Calculated properties

[HSE06] Si, Znᵢ defect, charge +1, spin 1/2, about Td symmetry, nucleus: Si with 4 Si at 2.35 to 2.36 Å, 4.83 Å from the atom with the most spin, mean of 4 alike (remark: probably depends on the cell's size): net unpaired spin inside the atomic Voronoi polyhedron = 0.045 electrons, PAW-sphere s spin population of the atom = 0.007 electrons, N_p↑ − N_p↓ in the atom's PAW sphere = 0.016 electrons
[PBEsol on HSE06 geometries] 3C-SiC, (N_C–Va_C) defect complex, 3C polytype, charge 0, spin 1/2, about Cs symmetry, nucleus: Si with 4 C at 1.88 to 1.89 Å, 3.06 Å from the atom with the most spin, mean of 2 alike: net unpaired spin inside the atomic Voronoi polyhedron = 0.013 electrons
[r2SCAN on HSE06 geometries] monoclinic HfO₂ (P2₁/c), W_Hf defect, charge -1, spin 3/2, about C1 symmetry, nucleus: Hf with 7 O at 2.05 to 2.26 Å, 3.37 Å from the atom with the most spin: net unpaired spin inside the atomic Voronoi polyhedron = 0.008 electrons
[HSE06] low quartz (SiO₂), Sc_Si defect, charge 0, spin 1/2, about C1 symmetry, nucleus: Si with 4 O at 1.59 to 1.63 Å, 4.18 Å from the atom with the most spin (remark: HSE06, which gave the structure, may spread the hole too far): net unpaired spin inside the atomic Voronoi polyhedron = 0.000 electrons, N_p↑ − N_p↓ in the atom's PAW sphere = -0.001 electrons, atomic d spin population ρ_d (PAW sphere) = 0.001 electrons